Computed values

| Compound | Space group | Case | Functional | Remark | Result |
|---|---|---|---|---|---|
| Mg3Ni2Ga | Fd-3m | r2SCAN structure | HSE | - | ballistic-limit conductance per cross-sectional area, current crossing the (001) plane 0.507 ×10¹⁵ S/m²; ballistic-limit conductance per cross-sectional area, current crossing the (110) plane 0.526 ×10¹⁵ S/m²; ballistic-limit conductance per cross-sectional area, current crossing the (111) plane 0.494 ×10¹⁵ S/m² |
| CCH₂CHCCCH₂CHC* + O* -> CCHCH₂CCCHCHC* + OH* on Ir (111) | - | - | optB88-vdW//rev-vdW-DF2 | not checked against measurements | reaction energy for separately adsorbed reactants and products 0.00 eV |
| planar-constrained layered hexagonal phase of AlN with boron occupying entire c-axis columns at a cation fraction of 25% | - | stress-free, Al36B12N48 cell | GGA-PBEsol | not checked against measurements | unit-cell parameter a 3.199 Å; unit-cell edge c 4.093 Å |
| a-InGaZnO₄ (low density, 5.53 g/cc) | - | In atom (bonded to 6 O; 3.49 Å from the defect) at an O vacancy (charge 0; the missing O was bonded to 2 In and 1 Ga; nearest metals In at 1.5 Å, Ga at 1.7 Å, In at 2.5 Å, Zn at 3.2 Å and In at 3.5 Å) | r²SCAN | not checked against measurements; a learned potential made the glass; with the core hole its sign may differ | initial-state In 1s core-level binding energy shift relative to the In average in the defect-free film -0.20 eV; In 1s BE shift (initial state only, same atom, defective minus pristine) -0.12 eV |
| CHNC(CH₃)NCH adsorbed on the Al/Co-terminated CoAl(110) surface | - | - | rev-vdW-DF2 | - | q_Bader(ads) -1.71 e; adsorption-induced work function change at a coverage of one adsorbate per 0.91 nm² -1.15 eV; highest unscaled harmonic adsorbate frequency ω_max 3032 cm-1 |
| clean NiAl(110) slab | - | surface Ni atom (bonded to 6 Al and 4 Ni, and to Br of the adsorbate; 0.1 Å below the adsorbate-free surface's top heavy atom; one of 4 alike) beside reacted Br2 (split into 2 × Br (on Al and Ni)), coverage 1.08 per nm² | r2SCAN+rVV10 | other products may be lower | shortest Ni–Al bond 2.41 Å; maximum bond distance r_max(Ni–Al) 2.55 Å; lower end of the Ni–Ni bond-length range 2.79 Å; longest Ni–Ni bond length 2.88 Å; Ni(surface)-Br(adsorbate) bond distance 2.57 Å |
| a-Ga-Zn-O (cation ratio Ga:Zn = 2:1) | - | O atom (bonded to 2 Ga and 1 Zn; 2.82 Å from the defect) at an O vacancy holding one H (charge -1; as H on metal; the missing O was bonded to 3 Ga; nearest metals Ga at 1.8 Å, Ga at 2.4 Å, Ga at 2.5 Å, Ga at 2.6 Å and Zn at 3.0 Å) | r²SCAN | not checked against measurements; a learned potential made the glass; metals trap two of the electrons, and in HSE06 such forms are almost never as stable as charge +1; without the cell's charged background, about 0.2 eV higher per unit of positive charge; with the core hole its sign may differ | initial-state O 1s core-level binding energy shift relative to the O average in the defect-free film -0.52 eV; O 1s BE shift (initial state only, same atom, defective minus pristine) -0.05 eV |
| a-In-Zn-O (cation ratio In:Zn = 2:1) | - | In atom (bonded to 6 O at 2.10 to 2.30 Å), defect-free, quenched sample 2 | LAK on r2SCAN geometries | such values missed their lab check, which had only other elements; a learned potential made the glass | ¹¹⁵In C_Q -170 MHz |
| clean RuAl(110) slab | - | C atom (bonded to 3 H and B) of intact adsorbed BMe3, coverage 1.00 per nm² | PBEsol ΔSCF on r2SCAN+rVV10 geometries | its lab check passed, but had no case like this | C 1s BE (vs. E_F, one-point calibration to experiment) 283.39 eV |
| gas-phase reaction TiCl3(OEt) → TiHCl3 + MeCHO | - | - | ωB97M(2)//PBE0-D3(BJ) | not checked against measurements | reaction enthalpy change, ΔH_rxn (298 K) 261.2 kJ/mol |
| rutile SnO2 | P42/mnm | Ti on Sn's site | r2SCAN with HSE06 band edges + a polaron self-interaction correction | this method missed its lab check on levels | ZPL position for electron capture by a center of charge +1 2.51 eV; reorganization energy for electron capture by the q = +1 defect 1.01 eV; avg. phonon energy (e⁻ capture at q = +1) 53 meV; lower bound on the Huang–Rhys factor S for electron capture in charge state +1 19.0; classical activation energy for non-radiative electron capture by a centre of charge +1 0.56 eV; photoluminescence linewidth at 300 K for recombination of a conduction-band electron with the defect in charge state +1 0.62 eV |
| layered hexagonal (held flat) AlN with Lu on 16.7% of the cation sites | - | clamped to the wurtzite phase's (0001) plane at -1% biaxial strain, one quasi-random Al40Lu8N48 cell | r²SCAN | not checked against measurements | energy relative to the wurtzite film 459.3 meV per formula unit |
| a-Si₂N₂O with mixed termination (1.7 NH₂ + 3.4 OH + 3.4 NH per nm²) | - | reaction O-H* + MoF6 → O-MoF5* + HF, 1.18 nm² cell | optB88-vdW//r2SCAN+rVV10 | r2SCAN+rVV10 missed its lab check on barriers; includes a surface proton's move; its edge-sharing tetrahedra may be unusually reactive; one patch of a glass that a learned potential made; the slab has a lower form | activation energy E_a referenced to the adsorbed state 0.77 eV |
| an O vacancy near the interface of amorphous HfO2 on amorphous InGaZn4O7 | - | 2.9 Å into the amorphous InGaZn4O7 from interface 2, at a site bonded to 1 Ga + 3 Zn | HSE | one site in one model | net spin magnetic moment in charge state +1 1 μB; R_min(Zn-Zn) across the vacancy (charge +1) 2.94 Å; maximum Hirshfeld spin moment on a single atom (Zn), charge state +1 0.29 μB |
| amorphous HfO2 with 6.7 OH per nm² | - | HfCl4 adsorbed on a full inhibitor layer of butanethiol (bound by BuSH + OH* → C4H9S* + H2O; 3.3 per nm²), less one molecule per cell,, 1.19 nm² cell | transition-state theory on rev-vdW-DF2//r2SCAN+rVV10 | not checked against measurements; one patch of a glass that a learned potential made; with estimated vibrations | Arrhenius activation energy E_a,des for desorption of the intact molecule, T = 250 °C 1.50 eV; log10 k_des (k_des in s⁻¹) for desorption of the intact molecule at 150 °C -0.8; log10 k_des (k_des in s⁻¹) for desorption of the intact molecule at 250 °C 2.7; log10 k_des (k_des in s⁻¹) for desorption of the intact molecule at 350 °C 5.0 |
| ScRuGe | P6̄2m | r2SCAN structure | r2SCAN + SOC | - | ρλ along the a axis at constant λ 494 ×10⁻¹⁶ Ω m²; ρ₀λ product along c (constant mean free path approximation) 9.51 ×10⁻¹⁶ Ω m²; resistivity times electron mean free path (same λ for all states, from the directional mean of the conductivity) 27.5 ×10⁻¹⁶ Ω m² |
| polar o-phase (Pca21) Hf₀.₅Zr₀.₅O₂ (001) film with 6 layers of metal ions and vacuum on both sides | - | polar axis c, Hf and Zr in alternate planes, 1×2 cell, with 3 × (OH⁻ added on the positive face and H⁺ added on the negative face) per 53 Å² cell | r2SCAN+rVV10 | not checked against measurements | cation-plane spacing d(1–2), numbered inwards from the face at the positive end of the polarisation 2.537 Å; cation-plane spacing d(2–3), numbered inwards from the face at the positive end of the polarisation 2.536 Å; cation-plane spacing d(3–4), numbered inwards from the face at the positive end of the polarisation 2.538 Å; cation-plane spacing d(4–5), numbered inwards from the face at the positive end of the polarisation 2.540 Å; cation-plane spacing d(5–6), numbered inwards from the face at the positive end of the polarisation 2.535 Å |
| Ti(NH)F* + H* → Ti(NH)* + HF* step on the (100) surface of TiN with mixed N/Ti termination | - | - | RPBE//rev-vdW-DF2 | freeing the products takes more than this barrier; a reactant or product has no intact minimum | E_a relative to separately adsorbed reactants 2.19 eV |
| gaseous TiCp(NH2)2 | - | name: diamido(cyclopentadienyl)titanium | ωB97M-V//ωB97X-D3(BJ) | - | Ti 3d contribution to the orbital from which the electron is removed in vertical ionisation 86 %; Ti 4s contribution to the orbital from which the electron is removed in vertical ionisation 6 %; RMS radius of the orbital vacated by vertical ionization 1.2 Å |
| amorphous In-Ga-Zn oxide (In:Ga:Zn = 1:1:4) | - | O atom (bonded to 4 Zn; 2.92 Å from the defect) at interstitial H (charge +1; as a hydroxyl; nearest metals Zn at 2.3 Å, Zn at 2.4 Å, Zn at 2.4 Å, Zn at 2.6 Å and Zn at 2.7 Å) | r²SCAN | such values missed their lab check; a learned potential made the glass; includes a lasting rearrangement of the glass | ¹⁷O NMR quadrupolar coupling parameter C_Q 3.15 MHz; asymmetry η_Q of the quadrupole coupling tensor 0.46 |
| half-monolayer (2×1) phase of O in triply coordinated sites on Mo(110) | - | Al atom (in AlCl2; bonded to 2 Cl, and to 2 O of the surface) of reacted AlCl3 (split into AlCl2 (on O) and Cl (on Mo)), coverage 0.89 per nm² | r2SCAN+rVV10 | other products may be lower | shortest Al–Cl bond 2.08 Å; maximum bond distance r_max(Al–Cl) 2.12 Å; shortest Al(adsorbate)–O(surface) bond length 1.81 Å; largest Al(adsorbate)–O(surface) bond distance 1.82 Å; z − z(top heavy atom of the adsorbate-free surface) 1.4 Å |
| cubic Sc2O3 | Ia-3 | H on O's site | HSE | this method missed its lab check on levels | ZPL position for hole capture by a center of charge 0 5.13 eV; reorganisation energy λ for hole capture by a centre of charge 0 0.94 eV; ⟨ħω⟩ (h⁺ capture, initial q = 0) 69 meV; lower bound on the Huang–Rhys factor S for hole capture in charge state 0 13.6; classical hole capture barrier from the configuration coordinate diagram (initial charge 0) 4.67 eV; PL peak position for radiative hole capture by the 0 charge state 4.19 eV |
| W | Im3̄m | Rh on a lattice site | LAK + defect scattering theory | - | residual resistivity per atomic percent in the dilute limit 11.7 μΩ cm per at.% |
| AlN(101̄0) fully covered with Al–NH₂ and N–H groups (one adsorbate per top-layer Al or N) | - | band of the rock of CH2 bonded to C and N (mixed with the rock of CH3 bonded to C; the lower in wavenumber of 2 such; one mode per cell) at the reacting site after the step N-H* + Hf(NEtMe)4 → N-Hf(NEtMe)3* + HNEtMe, 0.9 nm² cell | GGA-PBEsol | not checked against measurements; the product may have lower forms; rough, from few k-points | absolute IR intensity A per cell (E ∥ surface, both directions summed) 11 km/mol |